We ran r2SCAN meta-GGA on NaZn₄Al (P6̄m2) and found that its net magnetic moment μ is 0.00 μB per atom.
We ran r2SCAN meta-GGA on NaTaB₄ (P6/mmm) and found that its formation enthalpy is -0.44 eV per atom.
We ran r2SCAN+rVV10 on Tl₂ThSnTe₄ (C2/m) and found that its formation enthalpy is -0.76 eV per atom.
We ran r2SCAN, from the optical spectrum on YMgSn (I4/mmm) and found that its free-carrier plasma frequency ω_p is 3.08 eV.
When BaAg₄Te₃ (P4/mmm) is calculated with r2SCAN+rVV10 (remark: without LO-TO splitting), the ω_max(Γ) is 140 cm^-1.
We ran r2SCAN+rVV10 on BaNb₂WSe₆ (R32) and found that its net magnetic moment μ is 0.00 μB per atom.
When Na2Zn2O3 (C2/m) (temperature: 300) is calculated with Boltzmann equation in PET-MAD, on a structure that the potential relaxed and DFT didn't, the coherence fraction κ_C/κ_L at 300 K (MLIP, BTE) is 6 %, the relative contribution of four-phonon processes to the scattering of heat-carrying modes at 300 K, from the Boltzmann transport equation with a machine-learned potential is 9 % and the MFP below which phonons contribute 50% of κ_lat at 300 K (ML potential, BTE) is 14.3 nm.
We ran DFT (PBEsol) on Cs2PoSeS (Imm2) and found that its ρ is 5.51 g/cm^3.